First-principles data

| Crystal | Case | Method | Remark | Result |
|---|---|---|---|---|
| metathesis reaction MoO2I2 + SiH2Cl2 → MoH(O)2I + SiHCl2I in the gas phase | - | PBE0-D3(BJ)//ωB97X-D3(BJ) | not checked against measurements | heat of reaction ΔH at 298 K 59.0 kJ/mol |
| the gas-phase reaction Co(EtCp)2 → Co(EtCp) + EtCp | - | rev-vdW-DF2//PBE0-D3(BJ) | not checked against measurements; a ground state's spin is unsure | ΔH_rxn at 298 K 404.3 kJ/mol |
| gas-phase abstraction Ru(EtCp)(dmpd) + H → Ru(cyclo[C(CHCH3)CHCHCHCH])(dmpd) + H2 | dmpd: 2,4-dimethylpentadienyl | ωB97M-V//ωB97X-D3(BJ) | this method missed its lab check on transition metals' reaction enthalpies | heat of reaction ΔH at 298 K -52.1 kJ/mol; Gibbs free energy of reaction at 100 °C and 1 bar -64.7 kJ/mol; Gibbs free energy of reaction at 200 °C and 1 bar -68.1 kJ/mol; Gibbs free energy of reaction at 300 °C and 1 bar -71.6 kJ/mol; Gibbs free energy of reaction at 400 °C and 1 bar -75.1 kJ/mol |
| gas-phase reaction Ta(NtBu)(NEt2)3 + NH3 → Ta(NtBu)(NH2)(NEt2)2 + HNEt2 | - | PBE0-D3(BJ) | not checked against measurements | heat of reaction at 298 K (ΔH, negative if exothermic) 6.0 kJ/mol; reaction entropy at 298 K and 1 bar 51 J/(mol K) |
| gas-phase reaction SnMe(NMe2)3 → SnHMe(NMe2)2 + MeN=CH2 | - | r2SCAN-D4//PBE0-D3(BJ) | not checked against measurements | heat of reaction at 298 K (ΔH, negative if exothermic) 101.5 kJ/mol |
| gas-phase reaction SiBr2Cl2 → SiBrCl2 + Br | - | r2SCAN+rVV10//PBE0-D3(BJ) | - | ΔH_rxn at 298 K 366.0 kJ/mol |
| gas-phase reaction InMe2(nPr) → InHMe2 + propene | - | CCSD(T)//PBE0-D3(BJ) | not checked against measurements | heat of reaction at 298 K (ΔH, negative if exothermic) 92.1 kJ/mol |
| gas-phase reaction NbF3 → NbF2 + F | - | ωB97M(2)//PBE0-D3(BJ) | not checked against measurements; a ground state's spin is unsure | ΔH_rxn at 298 K 547.6 kJ/mol |
| metathesis reaction MoCl5 + BH3 → MoHCl4 + BH2Cl in the gas phase | - | CCSD(T)//ωB97X-D3(BJ) | not checked against measurements | heat of reaction ΔH at 298 K -42.0 kJ/mol |
| gas-phase reaction SiH3(NHiPr) → SiH4 + HN=CMe2 | - | CCSD(T)//PBE0-D3(BJ) | not checked against measurements | heat of reaction at 298 K (ΔH, negative if exothermic) 118.9 kJ/mol |
| the gas-phase reaction Sn(iPr-amd)2 + H2O → Sn(OH)(iPr-amd) + HiPr-amd | iPr-amd: N,N'-diisopropylacetamidinato | PBE0-D3(BJ) | not checked against measurements | heat of reaction at 298 K (ΔH, negative if exothermic) 11.3 kJ/mol; reaction entropy at 298 K and 1 bar 86 J/(mol K) |
| the gas-phase abstraction CoCl2 + SiH3 → CoCl + SiH3Cl | - | PW6B95-D3(BJ)//ωB97X-D3(BJ) | the same calculation in ωB97M-V missed its lab check on transition metals' reaction enthalpies | heat of reaction ΔH at 298 K -59.8 kJ/mol |
| gas-phase reaction CH3CHNC(CH3)NC(CH2)CH3 → CH3CHNC(CH3)NH + CH2CCH2 | - | ωB97M(2)//PBE0-D3(BJ) | not checked against measurements | ΔH_rxn at 298 K 141.0 kJ/mol |
| vapor-phase oxidative addition (OA) step IrH(CO)3 + SiH2Cl2 → IrH2(SiHCl2)(CO)3 | - | CCSD(T)//ωB97X-D3(BJ) | the same calculation in ωB97M-V missed its lab check on transition metals' reaction enthalpies | heat of reaction ΔH at 298 K -135.9 kJ/mol |
| gas-phase reaction SiH3OCH(CH2N(CH3)2)(CH3) → Hdmap + SiH2 | Hdmap: 1-dimethylamino-2-propanol | RPBE//PBE0-D3(BJ) | not checked against measurements | ΔH_rxn at 298 K 267.6 kJ/mol |
| gas-phase reaction Al(CH3)BrCl → AlBrCl + CH3 | - | CCSD(T)//PBE0-D3(BJ) | not checked against measurements | ΔH_rxn at 298 K 345.4 kJ/mol |